Relaxed structures from a DFT study of Si on B's site next to a vacancy of N in BN (F-43m)

They can include metastable forms and reference structures, such as a clean host or a free molecule. Learned potentials proposed many of the starting structures, and made any amorphous part.

A periodic cell (B127N127Si, charge +1, net moment 1 μB), relaxed in HSE06:
255
Lattice="-7.1926 7.1926 7.1926 7.1926 -7.1926 7.1926 7.1926 7.1926 -7.1926" pbc="T T T"
B 7.068 5.265 -5.264
N 4.494 4.492 -4.491
N 8.085 4.506 -4.506
N 6.302 6.292 -4.494
N 4.489 8.089 -4.484
B 7.178 3.576 -3.576
B 5.374 5.378 -3.57
N 4.497 2.697 -2.697
N 8.09 2.698 -2.698
N 2.697 4.497 -2.698
N 6.292 4.492 -2.692
N 4.496 6.292 -2.695
B 3.602 1.802 -1.801
B 7.19 1.794 -1.794
B 10.792 1.798 -1.798
B 1.799 3.603 -1.8
B 5.392 3.593 -1.789
B 8.991 3.599 -1.798
B 3.593 5.394 -1.794
B 7.193 5.396 -1.789
B 5.395 7.194 -1.792
B 3.598 8.985 -1.801
N 0.985 0.924 -0.924
N 4.492 0.899 -0.899
N 8.091 0.899 -0.899
N 11.7 0.893 -0.893
N 2.713 2.716 -0.902
N 6.292 2.696 -0.897
N 9.892 2.697 -0.901
N 4.499 4.5 -0.897
N 8.092 4.496 -0.899
N 2.697 6.293 -0.899
N 6.295 6.295 -0.897
N 4.496 8.091 -0.899
N 2.697 9.883 -0.906
B 1.804 12.529 -0.114
B 3.598 0 0
B 7.191 0 0.001
B 10.788 0 0
B 1.834 1.836 -0.004
B 5.394 1.798 0.002
B 8.991 1.798 -0.002
B 0.002 3.599 0.002
B 3.604 3.608 0.002
B 7.193 3.596 0.002
B 1.798 5.396 0
B 5.397 5.398 0.003
B 3.597 7.192 0.001
B 1.8 8.982 -0.005
B 3.591 10.788 -0.012
Si 0.281 -0.214 0.214
N 4.486 -0.896 0.896
N 8.09 -0.899 0.899
N 11.689 -0.902 0.902
N 2.705 0.921 0.901
N 6.29 0.897 0.898
N 9.891 0.898 0.898
N 0.903 2.703 0.904
N 4.499 2.704 0.901
N 8.092 2.695 0.897
N -0.898 4.496 0.898
N 2.699 4.5 0.901
N 6.295 4.497 0.899
N 0.899 6.294 0.898
N 4.496 6.296 0.9
N -0.898 8.09 0.898
N 2.697 8.091 0.898
N 0.897 9.886 0.895
N 4.486 9.896 0.897
N -0.891 11.687 0.901
N 2.66 11.709 0.882
N -0.908 0.911 0.966
B 3.573 -1.783 1.784
B 7.189 -1.798 1.798
B 10.782 -1.799 1.8
B 5.392 0.001 1.798
B 8.989 -0.002 1.795
B 12.564 0.008 1.816
B -0.006 1.832 1.833
B 3.61 1.816 1.809
B 7.192 1.795 1.794
B 10.787 1.798 1.796
B -1.799 3.602 1.799
B 1.801 3.606 1.804
B 5.398 3.6 1.798
B 8.992 3.594 1.794
B 0.001 5.396 1.798
B 3.597 5.398 1.799
B 7.194 5.395 1.797
B -1.796 7.19 1.795
B 1.799 7.192 1.798
B 5.394 7.195 1.799
B 0.001 8.982 1.797
B 3.594 8.993 1.796
B 1.792 10.787 1.781
B 1.804 0.115 1.857
N 4.478 -2.688 2.688
N 8.089 -2.697 2.697
N 2.66 -0.882 2.676
N 6.288 -0.899 2.695
N 9.889 -0.901 2.697
N 0.897 0.943 2.74
N 4.493 0.902 2.698
N 8.091 0.894 2.692
N -0.902 2.715 2.712
N 2.701 2.707 2.705
N 6.293 2.693 2.692
N 9.891 2.693 2.693
N 0.9 4.5 2.701
N 4.496 4.498 2.697
N 8.093 4.492 2.692
N -0.897 6.294 2.696
N 2.699 6.296 2.699
N 6.294 6.295 2.697
N -2.693 8.09 2.693
N 0.899 8.092 2.697
N 4.495 8.095 2.699
N -0.901 9.885 2.7
N 2.69 9.898 2.691
B 3.591 -3.591 3.591
B 7.189 -3.595 3.595
B 10.782 -3.601 3.601
B 1.792 -1.781 3.599
B 5.386 -1.796 3.592
B 8.987 -1.798 3.595
B 0.008 0.014 3.619
B 3.591 0.012 3.598
B 7.191 -0.003 3.593
B 10.782 -0.002 3.6
B -1.8 1.803 3.603
B 1.805 1.828 3.627
B 5.396 1.798 3.597
B 8.991 1.788 3.587
B 0 3.61 3.607
B 3.599 3.604 3.6
B 7.193 3.586 3.583
B -1.795 5.395 3.593
B 1.799 5.399 3.599
B 5.394 5.394 3.591
B 8.994 5.389 3.587
B 0 7.191 3.597
B 3.598 7.194 3.597
B -1.801 8.982 3.6
B 1.798 8.991 3.594
N 4.494 -4.494 4.494
N 8.094 -4.495 4.495
N 2.69 -2.69 4.488
N 6.289 -2.698 4.493
N 0.897 -0.894 4.5
N 4.486 -0.897 4.49
N 8.09 -0.901 4.494
N -0.9 0.901 4.5
N 2.697 0.906 4.503
N 6.292 0.897 4.493
N 9.889 0.894 4.495
N -2.697 2.696 4.496
N 0.9 2.713 4.511
N 4.495 2.697 4.496
N 8.092 2.682 4.48
N -0.9 4.501 4.5
N 2.699 4.5 4.5
N 6.291 4.481 4.478
N 9.893 4.488 4.485
N -2.694 6.292 4.489
N 0.899 6.296 4.497
N 4.5 6.293 4.498
N -0.9 8.09 4.497
N 2.699 8.094 4.496
B 7.199 -5.395 5.396
B 5.394 -3.598 5.394
B 3.594 -1.796 5.393
B 7.19 -1.798 5.392
B 1.8 0.005 5.403
B 5.392 0 5.393
B 8.989 -0.003 5.393
B 0.001 1.805 5.403
B 3.598 1.801 5.4
B 7.194 1.79 5.388
B -1.797 3.596 5.395
B 1.798 3.606 5.404
B 5.392 3.59 5.39
B 8.998 3.566 5.365
B -3.583 5.384 5.377
B -0.001 5.398 5.398
B 3.595 5.396 5.395
B 7.187 5.359 5.361
B -1.798 7.19 5.395
B 1.798 7.194 5.395
B 5.403 7.188 5.4
N 8.089 4.452 6.25
N 6.302 -4.505 6.299
N 4.495 -2.699 6.291
N 8.091 -2.696 6.293
N 2.697 -0.898 6.294
N 6.291 -0.9 6.291
N 0.899 0.902 6.297
N 4.496 0.899 6.295
N 8.091 0.896 6.291
N -0.901 2.699 6.296
N 2.696 2.698 6.299
N 6.292 2.693 6.292
N -2.7 4.495 6.291
N 0.898 4.501 6.299
N 4.489 4.484 6.296
N 6.285 6.227 6.282
N -4.488 6.292 6.272
N -0.902 6.295 6.295
N 2.699 6.295 6.295
B 5.403 -5.4 7.197
B 3.598 -3.597 7.191
B 1.799 -1.798 7.194
B 5.394 -1.798 7.19
B 0 0.003 7.196
B 3.597 0 7.194
B 7.193 -0.003 7.19
B -1.801 1.8 7.193
B 1.797 1.8 7.196
B 5.395 1.792 7.192
B -0.002 3.599 7.196
B 3.589 3.593 7.195
B 7.201 3.574 7.179
B -1.801 5.395 7.192
B 1.796 5.397 7.195
B 5.371 5.377 7.185
N 4.5 -4.498 8.092
N 2.699 -2.699 8.089
N 0.899 -0.898 8.092
N 4.496 -0.9 8.09
N -0.901 0.902 8.093
N 2.697 0.899 8.092
N 0.897 2.699 8.094
N 4.496 2.695 8.093
N -0.904 4.497 8.092
N 2.696 4.496 8.094
B 3.597 -1.799 8.987
B 1.798 0 8.99
B -0.003 1.801 8.991
B 3.593 1.794 8.992
B -1.806 3.601 8.989
B 1.795 3.598 8.991
B 5.374 3.571 9.007
N 4.496 -2.696 9.887
N 2.699 -0.9 9.886
N 0.898 0.9 9.889
N -0.904 2.699 9.891
N 2.697 2.698 9.889
B 3.599 -3.6 10.781
B 0.002 -0.001 10.786
B 3.604 -0.002 10.777
B -1.798 1.799 10.791
B 1.799 1.8 10.783
N 0.903 -0.903 11.682
N -0.891 0.893 11.698
N 2.713 0.902 11.669
B 1.834 0.004 12.549

A periodic cell (B127N127Si, net moment 2 μB), relaxed in HSE06:
255
Lattice="-7.1926 7.1926 7.1926 7.1926 -7.1926 7.1926 7.1926 7.1926 -7.1926" pbc="T T T"
B 7.079 5.371 -5.371
B 5.372 7.199 -5.362
N 8.072 4.522 -4.522
N 6.256 6.294 -4.46
N 4.478 8.095 -4.478
B 7.185 3.602 -3.602
B 5.374 5.391 -3.575
N 4.499 2.699 -2.699
N 8.092 2.703 -2.704
N 2.695 4.496 -2.696
N 6.29 4.495 -2.694
N 4.483 6.294 -2.685
B 3.604 1.803 -1.804
B 7.195 1.801 -1.801
B 10.798 1.794 -1.794
B 1.8 3.598 -1.798
B 5.396 3.597 -1.796
B 8.992 3.599 -1.804
B 3.591 5.396 -1.792
B 7.192 5.396 -1.797
B 1.794 7.191 -1.796
B 5.39 7.194 -1.793
B 3.595 8.989 -1.797
N 0.978 0.902 -0.902
N 4.502 0.903 -0.904
N 8.093 0.901 -0.901
N 11.704 0.887 -0.887
N 2.714 2.714 -0.902
N 6.297 2.699 -0.9
N 9.894 2.696 -0.901
N 0.899 4.494 -0.898
N 4.499 4.501 -0.898
N 8.093 4.496 -0.901
N 2.694 6.294 -0.895
N 6.294 6.295 -0.898
N 4.493 8.093 -0.896
N 2.697 9.886 -0.902
B 3.609 0.006 -0.006
B 7.194 0.001 -0.001
B 10.793 -0.004 0.004
B 1.831 1.821 -0.006
B 5.4 1.802 -0.001
B 8.993 1.798 -0.002
B 0.004 3.592 0.004
B 3.605 3.606 0
B 7.195 3.597 -0.001
B 1.797 5.395 0.002
B 5.397 5.398 0.001
B 3.595 7.194 0.003
B 1.797 8.99 -0.001
Si 0.315 -0.315 0.315
N 4.494 -0.895 0.895
N 8.091 -0.9 0.899
N 11.685 -0.905 0.904
N 2.732 0.936 0.899
N 6.295 0.899 0.897
N 9.891 0.898 0.899
N 0.904 2.7 0.905
N 4.508 2.709 0.899
N 8.093 2.696 0.897
N -0.898 4.494 0.899
N 2.699 4.499 0.9
N 6.298 4.499 0.899
N 0.899 6.294 0.899
N 4.496 6.296 0.901
N 2.696 8.093 0.901
N 0.895 9.891 0.895
N -0.902 0.902 0.979
B 3.577 -1.783 1.782
B 7.191 -1.799 1.799
B 10.784 -1.801 1.801
B 5.395 0.001 1.797
B 8.99 -0.002 1.797
B 1.821 0.114 1.821
B -0.007 1.821 1.831
B 3.618 1.818 1.802
B 7.194 1.796 1.795
B 10.787 1.798 1.8
B -1.798 3.598 1.8
B 1.801 3.601 1.801
B 5.401 3.601 1.797
B 8.992 3.595 1.796
B 0.002 5.395 1.797
B 3.597 5.397 1.799
B 7.194 5.395 1.798
B -1.796 7.191 1.795
B 1.799 7.193 1.799
B 5.395 7.194 1.801
B -0.001 8.99 1.797
B 3.593 8.996 1.799
B 1.782 10.808 1.782
N 4.483 -2.69 2.69
N 8.089 -2.7 2.7
N 11.679 -2.703 2.702
N 2.671 -0.88 2.671
N 6.291 -0.901 2.697
N 9.886 -0.901 2.7
N 0.899 0.936 2.733
N 4.499 0.902 2.697
N 8.091 0.895 2.694
N -0.903 2.714 2.714
N 2.702 2.705 2.702
N 6.295 2.693 2.692
N 9.889 2.696 2.695
N -2.696 4.496 2.695
N 0.9 4.499 2.7
N 4.496 4.497 2.696
N 8.093 4.493 2.694
N -0.895 6.294 2.694
N 2.699 6.295 2.7
N 6.295 6.294 2.698
N 0.9 8.093 2.697
N 4.496 8.094 2.701
N -0.902 9.886 2.697
N 2.69 9.902 2.69
B 3.591 -3.592 3.592
B 7.192 -3.601 3.601
B 10.784 -3.598 3.598
B 1.782 -1.783 3.577
B 5.389 -1.799 3.593
B 8.988 -1.8 3.597
B -0.006 0.006 3.609
B 3.591 0.007 3.591
B 7.191 -0.003 3.595
B 10.779 0 3.605
B -1.804 1.803 3.604
B 1.802 1.818 3.618
B 5.396 1.796 3.596
B 8.989 1.792 3.591
B 0 3.606 3.605
B 3.598 3.601 3.598
B 7.192 3.587 3.586
B -1.792 5.396 3.591
B 1.799 5.397 3.597
B 5.394 5.392 3.594
B 0.003 7.194 3.595
B 3.601 7.193 3.601
B -1.797 8.989 3.596
B 1.799 8.996 3.593
N 4.497 -4.497 4.497
N 8.095 -4.501 4.501
N 2.69 -2.69 4.483
N 6.291 -2.702 4.497
N 0.895 -0.895 4.495
N 4.489 -0.899 4.489
N 8.089 -0.901 4.496
N -0.904 0.903 4.502
N 2.697 0.902 4.499
N 6.292 0.896 4.494
N 9.884 0.897 4.499
N -2.699 2.699 4.499
N 0.899 2.709 4.508
N 4.493 2.693 4.494
N 8.091 2.685 4.483
N -0.898 4.501 4.499
N 2.696 4.497 4.497
N 6.29 4.478 4.478
N -2.685 6.294 4.483
N 0.901 6.296 4.496
N 4.501 6.29 4.501
N -4.479 8.095 4.478
N -0.896 8.093 4.494
N 2.701 8.094 4.497
B 7.209 -5.416 5.416
B 5.399 -3.606 5.399
B 3.593 -1.799 5.389
B 7.191 -1.801 5.395
B 1.797 0.001 5.395
B 5.391 -0.002 5.392
B -0.002 1.802 5.4
B 3.595 1.796 5.396
B 7.191 1.792 5.391
B -1.797 3.597 5.396
B 1.797 3.601 5.401
B 5.389 3.588 5.389
B 8.994 3.575 5.374
B -3.575 5.391 5.374
B 0.001 5.398 5.397
B 3.594 5.392 5.394
B 7.186 5.362 5.372
B -5.362 7.199 5.372
B -1.793 7.194 5.391
B 1.801 7.194 5.395
B 5.416 7.176 5.416
N 6.305 -4.512 6.305
N 4.496 -2.702 6.291
N 2.696 -0.901 6.292
N 6.291 -0.901 6.292
N 0.897 0.899 6.295
N 4.493 0.896 6.292
N 8.089 0.898 6.294
N -0.9 2.699 6.297
N 2.692 2.693 6.295
N 6.289 2.69 6.289
N -2.694 4.495 6.291
N 0.898 4.499 6.298
N 4.478 4.478 6.29
N 8.091 4.46 6.257
N 6.29 6.214 6.291
N -4.46 6.294 6.257
N -0.898 6.295 6.294
N 2.698 6.294 6.295
B -5.372 5.371 7.079
B 5.416 -5.416 7.209
B 3.601 -3.601 7.192
B 1.799 -1.8 7.192
B 5.395 -1.801 7.191
B -0.001 0.001 7.194
B 3.595 -0.003 7.192
B 7.192 -0.002 7.192
B -1.801 1.801 7.195
B 1.794 1.796 7.194
B 5.39 1.792 7.191
B -3.602 3.602 7.185
B -0.001 3.597 7.196
B 3.586 3.587 7.192
B 7.187 3.584 7.187
B -1.797 5.396 7.192
B 1.798 5.395 7.194
B 5.372 5.362 7.186
N 4.501 -4.501 8.095
N 2.699 -2.7 8.09
N 0.899 -0.9 8.091
N 4.496 -0.901 8.089
N -0.901 0.901 8.093
N 2.694 0.895 8.091
N 6.294 0.898 8.09
N -2.704 2.703 8.092
N 0.896 2.696 8.093
N 4.483 2.685 8.091
N -4.522 4.522 8.073
N -0.901 4.496 8.093
N 2.693 4.493 8.093
N 6.256 4.46 8.091
B 3.597 -1.8 8.988
B 1.797 -0.002 8.991
B -0.002 1.798 8.994
B 3.591 1.792 8.989
B -1.804 3.599 8.992
B 1.795 3.595 8.992
B 5.374 3.575 8.995
N 2.699 -0.901 9.886
N 0.899 0.898 9.891
N 4.499 0.897 9.884
N -0.902 2.696 9.894
N 2.695 2.696 9.889
B 3.598 -3.598 10.784
B 1.801 -1.801 10.785
B 0.004 -0.004 10.793
B 3.605 0 10.779
B -1.794 1.794 10.798
B 1.8 1.798 10.787
N 2.702 -2.703 11.68
N 0.904 -0.905 11.685
N -0.887 0.887 11.704

A periodic cell (B127N127Si, charge +2), relaxed in DD-r2SCAN (22.4% exact exchange):
255
Lattice="-7.1836 7.1836 7.1836 7.1836 -7.1836 7.1836 7.1836 7.1836 -7.1836" pbc="T T T"
B 5.396 7.193 -5.395
N 4.497 4.5 -4.481
N 6.293 6.304 -4.471
N 4.507 8.09 -4.471
B 3.594 3.592 -3.587
B 5.396 5.38 -3.582
B 3.583 7.193 -3.582
N 4.489 2.695 -2.691
N 8.08 2.694 -2.694
N 2.696 4.493 -2.689
N 6.286 4.489 -2.692
N 4.507 6.304 -2.685
N 2.692 8.083 -2.692
B 3.59 1.794 -1.795
B 7.183 1.794 -1.795
B 10.774 1.796 -1.798
B 1.791 3.588 -1.792
B 5.385 3.582 -1.793
B 8.978 3.588 -1.799
B 3.571 5.368 -1.776
B 7.179 5.369 -1.799
B 3.572 8.976 -1.799
B 5.273 7.07 -1.669
N 0.896 0.898 -0.898
N 4.49 0.897 -0.898
N 8.082 0.899 -0.896
N 11.673 0.9 -0.897
N 2.691 2.691 -0.895
N 6.284 2.694 -0.898
N 9.874 2.696 -0.9
N 0.894 4.488 -0.895
N 4.485 4.486 -0.893
N 8.077 4.494 -0.901
N 2.689 6.282 -0.893
N 6.282 6.286 -0.897
N 0.897 8.081 -0.898
N 4.489 8.079 -0.897
N 2.696 9.874 -0.901
N 0.899 11.671 -0.9
B 7.185 0.002 0.002
B 10.777 0.004 0.001
B 1.794 1.792 -0.003
B 5.388 1.793 0
B 8.975 1.8 -0.003
B 3.585 3.582 0.006
B 7.179 3.588 0
B 1.785 5.382 0.006
B 5.367 5.361 0.027
B 8.979 5.383 0.001
B 3.564 7.164 0.027
B 7.187 7.157 0.041
B 1.791 8.976 0
B 5.36 8.984 0.041
B 0.002 10.772 -0.003
B 3.586 10.776 0.001
N 8.085 -0.896 0.901
N 11.68 -0.89 0.908
N -0.898 0.9 0.898
N 2.695 0.895 0.896
N 6.286 0.898 0.898
N 9.879 0.902 0.901
N 0.893 2.69 0.902
N 4.49 2.691 0.897
N 8.078 2.696 0.896
N 2.69 4.487 0.9
N 6.281 4.487 0.901
N 9.873 4.492 0.895
N 0.894 6.287 0.897
N 4.483 6.28 0.905
N 8.078 6.274 0.91
N -0.899 8.083 0.898
N 2.69 8.078 0.901
N 6.282 8.079 0.903
N 0.899 9.875 0.896
N 4.477 9.875 0.91
N -0.895 11.676 0.901
N 2.695 11.67 0.895
B 7.187 -1.791 1.801
B 10.78 -1.79 1.802
B 1.822 -0.02 1.769
B 5.392 -0.001 1.796
B 8.979 0.004 1.799
B -0.004 1.793 1.778
B 3.602 1.793 1.79
B 7.18 1.796 1.796
B 10.755 1.815 1.777
B 1.796 3.593 1.792
B 5.384 3.586 1.802
B 8.969 3.597 1.791
B -0.004 5.399 1.79
B 3.584 5.381 1.807
B 7.179 5.382 1.807
B 1.789 7.181 1.802
B 5.382 7.179 1.81
B -0.001 8.977 1.796
B 3.585 8.976 1.807
B -1.793 10.776 1.8
B 1.8 10.766 1.791
B 0.018 12.552 1.777
N 8.085 -2.691 2.696
N 2.699 -0.904 2.689
N 6.287 -0.897 2.695
N 9.886 -0.89 2.703
N 0.897 0.896 2.695
N 4.492 0.896 2.693
N 8.081 0.9 2.695
N -0.902 2.695 2.695
N 2.704 2.692 2.683
N 6.284 2.693 2.695
N 9.872 2.699 2.691
N 0.895 4.501 2.683
N 4.488 4.488 2.697
N 8.077 4.489 2.696
N -0.901 6.289 2.693
N 2.691 6.285 2.697
N 6.283 6.285 2.697
N -2.694 8.084 2.695
N 0.896 8.081 2.695
N 4.487 8.08 2.697
N -0.897 9.878 2.695
N 2.692 9.874 2.696
N 0.902 11.669 2.691
B 0.125 -0.114 3.479
B -1.911 1.922 3.478
B 7.185 -3.59 3.595
B 1.822 -1.823 3.572
B 5.392 -1.796 3.592
B 8.979 -1.793 3.596
B 3.604 -0.004 3.588
B 7.182 0.001 3.593
B 1.835 1.8 3.565
B 5.389 1.795 3.594
B 8.969 1.799 3.591
B 0.003 3.632 3.565
B 3.598 3.593 3.595
B 7.179 3.591 3.594
B -1.801 5.401 3.588
B 1.796 5.395 3.595
B 5.386 5.387 3.597
B 8.972 5.393 3.59
B -0.002 7.186 3.594
B 3.59 7.183 3.597
B -1.796 8.979 3.593
B 1.794 8.977 3.594
B 0.002 10.766 3.591
B 3.596 10.769 3.59
N 0.928 2.725 4.422
N 4.49 -4.491 4.49
N 8.082 -4.488 4.491
N 2.695 -2.696 4.487
N 6.286 -2.694 4.49
N 0.897 -0.898 4.488
N 4.492 -0.899 4.488
N 8.081 -0.897 4.492
N 2.697 0.896 4.488
N 6.285 0.899 4.491
N -2.695 2.694 4.488
N 4.489 2.694 4.492
N 8.08 2.694 4.49
N -0.901 4.494 4.488
N 2.695 4.492 4.492
N 6.284 4.49 4.492
N -2.696 6.289 4.488
N 0.897 6.287 4.492
N 4.489 6.286 4.493
N -4.491 8.083 4.49
N -0.898 8.082 4.491
N 2.693 8.081 4.492
Si -0.145 1.652 5.244
B 7.183 -5.388 5.386
B 5.388 -3.592 5.385
B 3.602 -1.802 5.385
B 7.18 -1.796 5.389
B 1.835 -0.027 5.393
B 5.389 0.001 5.388
B 8.969 -0.002 5.391
B 3.6 1.798 5.39
B 7.181 1.796 5.388
B -1.824 3.632 5.393
B 1.81 3.607 5.394
B 5.389 3.594 5.391
B 8.975 3.591 5.385
B -3.599 5.399 5.385
B 0.001 5.397 5.39
B 3.595 5.392 5.392
B 7.183 5.387 5.386
B -1.796 7.186 5.388
B 1.797 7.186 5.391
B 5.388 7.185 5.387
N 6.284 -4.49 6.286
N 4.49 -2.695 6.283
N 2.704 -0.909 6.284
N 6.284 -0.897 6.285
N 0.928 0.83 6.317
N 4.489 0.9 6.287
N -0.967 2.725 6.317
N 2.689 2.692 6.285
N 6.286 2.695 6.287
N -2.706 4.501 6.284
N 0.895 4.486 6.285
N 4.491 4.493 6.291
N -4.492 6.287 6.283
N -0.897 6.287 6.287
N 2.695 6.288 6.291
N 6.286 6.286 6.287
B 5.385 -5.385 7.174
B 3.585 -3.586 7.174
B 7.179 -3.592 7.18
B 5.384 -1.79 7.178
B 3.598 0.003 7.185
B 7.179 0.002 7.184
B 1.81 1.802 7.199
B 5.389 1.799 7.186
B 0.004 3.607 7.199
B 3.596 3.597 7.189
B -5.383 5.382 7.174
B -1.795 5.395 7.185
B 1.8 5.393 7.189
B 5.39 5.391 7.185
B -3.587 7.181 7.178
N 4.485 -4.485 8.078
N 6.281 -2.691 8.079
N 4.488 -0.895 8.08
N 2.695 0.899 8.085
N 0.895 2.692 8.079
N 4.491 2.698 8.085
N -0.898 4.492 8.085
N 2.697 4.494 8.087
N -6.282 6.282 8.078
N -2.692 6.285 8.08
B 5.367 -3.565 8.953
B 3.584 -1.785 8.973
B 1.796 0.003 8.987
B 5.386 0.005 8.979
B 0.001 1.798 8.989
B 3.595 1.8 8.985
B -1.795 3.593 8.987
B 1.8 3.597 8.985
B -3.582 5.381 8.973
N 4.483 -2.688 9.872
N 2.691 -0.895 9.877
N 0.897 0.9 9.879
N -0.897 2.694 9.879
N 2.695 2.698 9.88
N -2.692 4.488 9.877
B 3.564 -3.565 10.756
B -0.002 0.001 10.779
B 3.59 0.005 10.775
B -1.796 1.795 10.778
B 1.797 1.799 10.778
N 2.69 -2.691 11.671
N 0.896 -0.897 11.673
N -0.898 0.899 11.675
B 1.794 0.002 12.569
B 0.002 -0.002 14.358
